Calculated properties

When trigonal SnTiSi2O8 [P3] (88% unlike-species pairs, P3 ordering) is calculated with r²SCAN (remark: doubtful: it includes the strain energy of another functional's geometry), the energy relative to the P3 order with 25% unlike pairs is -13.58 meV/atom.